Calculated properties

Task: estimate the r²SCAN+rVV10 result for LaMg(100) on top of InGaSb2(001) [zincblende (100)].
Answer: shortest interatomic distance across the interface 2.87 Å and interface dipole -1.51 eV

Task: estimate the r²SCAN+rVV10 result for cobalt(II) oxide (100) on top of magnesium aluminate (100).
Answer: shortest interatomic distance across the interface 1.83 Å

Q: What does r²SCAN+rVV10 give for Fm-3m Rh2P(111) on R32 Ga7Te10(01-12)?
A: The shortest interatomic distance across the interface is 2.44 Å and the interface dipole is -0.34 eV.

Task: estimate the r²SCAN+rVV10 result for rock-salt niobium nitride (100) on top of gold(I) bromide (001).
Answer: shortest interatomic distance across the interface 2.54 Å and interface dipole -1.78 eV

Q: What does r²SCAN+rVV10 give for Al6Ge5(10-11) on top of disilicon dinitride oxide (100)?
A: The shortest interatomic distance across the interface is 1.72 Å.

Task: estimate the r²SCAN+rVV10 result for Sc3InN(111) on top of silicon disulfide (100).
Answer: shortest interatomic distance across the interface 1.68 Å and interface dipole 0.13 eV

Q: What does r²SCAN+rVV10 give for Fm-3m VH2(111) on Pn-3m Cu2O(111)?
A: The shortest interatomic distance across the interface is 2.02 Å and the interface dipole is 0.06 eV.

Task: estimate the r²SCAN+rVV10 result for P-6m2 WN(0001) on R-3 BaSnF6(11-20).
Answer: shortest interatomic distance across the interface 2.17 Å and interface dipole 1.28 eV

Q: What does r²SCAN+rVV10 give for Ti2GaC(0001) on top of cubic zinc sulfide (110)?
A: The shortest interatomic distance across the interface is 2.45 Å and the interface dipole is 0.69 eV.

Q: What does r²SCAN+rVV10 give for yttrium niobate (010) on top of boron carbide (010)?
A: The shortest interatomic distance across the interface is 1.42 Å and the interface dipole is -0.32 eV.

Q: What does r²SCAN+rVV10 give for Pm-3m ZrRu(110) on F-43m BP(110)?
A: The shortest interatomic distance across the interface is 2.28 Å and the interface dipole is -0.59 eV.

Q: What does r²SCAN+rVV10 give for TiIr3(110) on top of GST(0001)?
A: The shortest interatomic distance across the interface is 2.64 Å and the interface dipole is 0.58 eV.

Q: What does r²SCAN+rVV10 give for manganese antimonide (10-11) on top of barium hydride (001)?
A: The shortest interatomic distance across the interface is 1.90 Å and the interface dipole is 2.14 eV.

Q: What does r²SCAN+rVV10 give for iridium monosilicide (011) on top of strontium oxide (100)?
A: The shortest interatomic distance across the interface is 1.72 Å and the interface dipole is 3.48 eV.

Q: What does r²SCAN+rVV10 give for PtSn(10-11) on top of barium hydride chloride (101)?
A: The shortest interatomic distance across the interface is 1.61 Å and the interface dipole is 0.79 eV.

Task: estimate the r²SCAN+rVV10 result for trimolybdenum silicide (100) on top of germanium monosulfide (001).
Answer: shortest interatomic distance across the interface 2.32 Å and interface dipole -0.70 eV